First-principles data

When the (110) surface of MgTe (space group F-43m) is calculated with the study of adsorption in HSE06 (starting from r2SCAN's structures), the adsorption energy of O by HSE06 is 1.09 eV, the adsorption energy of S by HSE06 is 0.38 eV and the adsorption energy of O less that of S by HSE06 is 0.71 eV.
When the (01-12) surface plane of Sc$_5$Ti$_3$N$_8$ (space group R-3m) is calculated with the study of adsorption in HSE06 (starting from r2SCAN's structures) (remark: on one of two sides that nearly tie), the adsorption energy of O by HSE06 is 0.185 eV.
When the (110) surface of Nb3Tc (space group Fm-3m) is calculated with the study of adsorption in HSE06 (starting from r2SCAN's structures), the adsorption energy of O by HSE06 is -2.184 eV.
When the (210) surface plane of calcium tetraboride (space group Pnma) is calculated with the study of adsorption in HSE06 (starting from r2SCAN's structures), the adsorption energy of O by HSE06 is -2.32 eV, the adsorption energy of S by HSE06 is -2.05 eV and the adsorption energy of O less that of S by HSE06 is -0.268 eV.
We ran the study of adsorption in HSE06 (starting from r2SCAN's structures) on the (110) surface of Al8SbAs7 (space group F-43m) and found that its adsorption energy of O by HSE06 is -0.12 eV, its adsorption energy of S by HSE06 is -0.21 eV and its adsorption energy of O less that of S by HSE06 is 0.09 eV.
We ran the study of adsorption in HSE06 (starting from r2SCAN's structures) on the (111) surface plane of C54 titanium disilicide (space group Fddd) (slab: large) and found that its adsorption energy of O by HSE06 is -0.85 eV.